Simulation summary

Ba3ZnTaNbO9 (P3m1, trigonal) / DFT (r2SCAN) / formation energy: -3.11 eV/atom
Sr4Al5La (P4/mmm, tetragonal) / MACE-MPA-0 (machine-learned potential) / formation energy: -0.14 eV/atom
MgHg2SSe2 (Cmc21, orthorhombic) / hybrid DFT (HSE06) (remark: doubtful: it includes the strain energy of another functional's geometry) / formation energy: -0.67 eV/atom
Cu3AgO4 (Pmmm, orthorhombic) / MACE-MPA-0 (machine-learned potential) / formation energy: -0.59 eV/atom
Ga2AlP3 (Cm, monoclinic), Cm atomic arrangement with 50% mixed pairs / DFT-PBEsol / formation energy: -0.45 eV/atom
Mg4ZrTiFe2Rh8 (I4/mmm, tetragonal) / DFT-PBEsol / formation energy: -0.51 eV/atom
TaNb2Se6H3 (Cc, monoclinic) / r2SCAN+D3(BJ) / formation energy: -0.87 eV/atom
Hf2WNi4Ge4 (Immm, orthorhombic) / hybrid DFT (HSE06) / formation energy: -0.43 eV/atom